DFT results

DFT (r2SCAN) gives orthorhombic FeMn2Sb2 (Ibam) a net spin moment of 1.20 Bohr magnetons per atom. r2SCAN+rVV10 predicts that rhombohedral Cr2PbTl2O8 (R-3m) has a density of 7.01 g/cm^3, an energy above the convex hull of competing phases of -8 meV/atom and a cohesive energy of the solid of 4.61 eV/atom. DFT (r2SCAN) predicts that TiVB4 (P6/mmm) has a bulk elastic modulus of 277 GPa. r2SCAN+rVV10 gives cubic NiLi6Cl8 (Fm-3m) a formation energy from the elements of -1.93 eV/atom.